Crystal	Space group	Theory	Formation energy [eV/atom]
Ga3CrTe6	P21/m	r²SCAN+rVV10	-0.35
GaSi	P-1	r²SCAN	0.03
YAl3N4	I-42m	r²SCAN	-1.48
ErMnGa	Pnma	r²SCAN	-0.51
Pd5Te3	P-43m	r²SCAN+rVV10	-0.14
GeIr2O5	Pmc21	r²SCAN	-0.93
TiV2C	P4/nmm	r²SCAN	-0.49
Ga8C	C2/c	r²SCAN	0.05
Y2ZrN2S2	Pnma	r²SCAN+rVV10	-2.18
Rh2PdSi3	P21/c	r²SCAN	-0.76
Ti6MnGe	P-4	r²SCAN	-0.21
YCu3O6	Ia-3	r²SCAN	-1.25